Computed values

Q: What does PET-OMAD-S (machine-learned potential) give for rhombohedral AgPt (space group R-3m)?
A: The V/N is 15.6 Å3/atom.